Simulation summary

| crystal | symmetry | case | functional | result |
|---|---|---|---|---|
| AlLuLa2O6 | #12 | - | LAK | volume per atom 13.1 Å3/atom |
| hexagonal gadolinia | #164 | -4.5% axial strain in the [1-100] direction | HSE06+D3(BJ) | max. atomic spin moment m_s 6.837 Bohr magnetons |
| CdK4P2 | #166 | +1.6% axial strain in the [11-20] direction | DFT (r2SCAN) | strain energy per atom 0.749 meV per atom; tension-positive uniaxial stress 0.413 GPa |
| Ge3Si5 | Cmm2 | +0.8% uniaxial strain along [010] | DFT (PBEsol) | strain energy per atom 0.593 meV per atom; tension-positive uniaxial stress 1.142 GPa |
| MoSSe | - | freestanding sheet, strained +1% along both in-plane axes | DFT (PBEsol) | average nearest-neighbor distance 2.442 Å; z_max − z_min of the atomic positions 3.202 Å; smallest first-neighbour distance of selenium 2.518 Å; maximum first-shell bond length around selenium 2.518 Å |
| tin(II) sulfide | - | freestanding sheet, strained +0.75% along both in-plane axes | PET-OMat-S (machine-learned potential) | strain energy per atom 0.682 meV per atom; mean normal membrane stress (tension positive) 0.325 N/m |
| Co2NiSi6 | P-3m1 | +1.2% uniaxial strain along [0001] | DFT (PBE) | DOS within ~0.2 eV of E_F 0.235 states/eV per atom; strain energy per atom 1.460 meV per atom; tension-positive uniaxial stress 3.354 GPa |
| NaLiTaVO6 | R3 | +2.4% biaxial strain in the (11-20) plane | PET-OMAD-S+D3(BJ) (machine-learned potential) | volume per atom 10.7 Å3/atom |